First-principles data

Pm-3m HoRh(110) on F-43m AlAs(110)
functional: r²SCAN+rVV10
shortest film–substrate distance: 2.46 Å
interfacial dipole shift: -0.620 eV

fcc Pt (111) on orthorhombic BaSiO₃ (001), fit 2
functional: r²SCAN+rVV10
shortest film–substrate distance: 2.14 Å
interfacial dipole shift: 2.67 eV